monoclinic Sr3In2(AsO4)4 (P21/c) / hybrid DFT (HSE06) / net moment: 0.00 μB per atom
monoclinic SrHg12Cd11O24 (C2/m) / r²SCANh / net moment: 0.00 μB per atom
tetragonal Rb2K2OBr2 (I4/mmm) / r²SCAN+rVV10 / net moment: 0.00 μB per atom
tetragonal SiS2 (I-42d) / DFT (r2SCAN) / net moment: 0.00 μB per atom
triclinic ordered CuIn0.5Al0.5Se0.5S1.5 (P1) / DFT (r2SCAN) / net moment: 0.00 μB per atom
orthorhombic TiPd3Al (Cmcm) / DFT (r2SCAN) / net moment: 0.00 μB per atom
rhombohedral Mg3Ta4O12F2 (R-3m) / DFT (r2SCAN) / net moment: 0.00 μB per atom
monoclinic BiNiO3 (P21/c) / DFT (r2SCAN) (remark: the magnetic order is undecided) / net moment: 0.20 μB per atom
tetragonal Nd2CoRuSi2 (P-4m2) / DFT (r2SCAN) (remark: 4f moments left out) / net moment: 0.00 μB per atom
tetragonal Mn13Fe3 (P4/mmm) / DFT (r2SCAN) / net moment: 1.30 μB per atom
tetragonal LaBiOS2 (P4/nmm) / optB86b-vdW / net moment: 0.00 μB per atom
trigonal Y2Ga7 (P-3m1) / DFT (r2SCAN) / net moment: 0.00 μB per atom
CaW2O6 (Pnma) / hybrid DFT (HSE06) (remark: the magnetic order is undecided) / net moment: 0.11 μB per atom
tetragonal CeAu4Zn2 (I4/mmm) / DFT (r2SCAN) (remark: the magnetic order is undecided) / net moment: 0.00 μB per atom
monoclinic Zr3ON (C2/m) / DFT (r2SCAN) / net moment: 0.00 μB per atom
tetragonal Lu2IrGa8 (P4/mmm) / DFT (r2SCAN) / net moment: 0.00 μB per atom
orthorhombic Ga7VMo8O32 (Fmm2) / r²SCAN+U (remark: the magnetic order is undecided) / net moment: 0.08 μB per atom
tetragonal BaS3 (P-421m) / DFT (r2SCAN) / net moment: 0.00 μB per atom
tetragonal NbO(PO4) (P4/nmm) / hybrid DFT (HSE06) / net moment: 0.00 μB per atom
hexagonal TiMn6Sn6 (P6/mmm) / DFT (r2SCAN) (remark: the magnetic order is undecided) / net moment: 0.00 μB per atom
orthorhombic Mg6Ni (Cmcm) / DFT (r2SCAN) / net moment: 0.00 μB per atom
HfGeS (P4/nmm) / DFT (r2SCAN) / net moment: 0.00 μB per atom
Fe2Ga3 (P-3m1) / DFT (r2SCAN) (remark: the magnetic order is undecided) / net moment: 0.00 μB per atom
trigonal LuCuTe2 (P3m1) / r²SCAN+rVV10 / net moment: 0.00 μB per atom